Task: estimate the MEAM (force field) result for Pt8Al (I4/mmm).
Answer: modulus of rigidity (Hill average) 70.02 GPa, E$_{Hill}$ 194.1 GPa, elastic modulus C$_{11}$ 384.2 GPa, elastic modulus C$_{12}$ 218.4 GPa, elastic modulus C$_{13}$ 247.2 GPa and elastic modulus C$_{33}$ 354.1 GPa

Q: What does r2SCAN meta-GGA give for orthorhombic RhIn$_2$ (Fddd, No. 70)?
A: The volume per atom is 19.9 Å3/atom.

Task: estimate the HSE06 hybrid DFT result for orthorhombic Ba$_4$TiRuO$_8$ (Cmmm, No. 65) (-0.5% uniaxial strain parallel to [010]).
Answer: net spin moment 0.14 μB/atom

Q: What does HSE06 hybrid DFT give for tetragonal FrRb$_2$VTe$_4$ (I$\bar{4}$2m, No. 121)?
A: The electron effective mass m* is 1.03 m_0.